Computed values

Q: What does GLLB-SC give for Ti2Pt2GeSi (R3m)?
A: The hole mass (harmonic mean over directions) is 0.673 m_e.

Task: estimate the r2SCAN+rVV10 result for WMoSe4 (C2/m).
Answer: hole mass (harmonic mean over directions) 0.899 m_e

Q: What does PBE give for orthorhombic Rb₃KHg₂O₄ (Amm2) (remark: doubtful)?
A: The hole mass (harmonic mean over directions) is 2.248 m_e.

Q: What does r2SCAN+D3(BJ) give for Bi4Sb4S6TeSe5 (Pm)?
A: The hole mass (harmonic mean over directions) is 0.471 m_e and the energy of mixing from Bi2Sb2S3Te3 and Bi2Sb2S3Se3 in the R3m structure is 6.134 meV/atom.